Simulation summary

Q: What does r2SCAN meta-GGA give for C at the asymmetric 35.4° grain boundary (1 -4 1)/(-11 -4 5) (Σ27) in bcc Mo (lowest arrangement found, 1.58 solute atoms per nm²) (remark: not checked against measurements; the solute changed the boundary's structure)?
A: The Ē_seg per solute atom from the most stable bulk Mo site, negative if bound is -2.84 eV.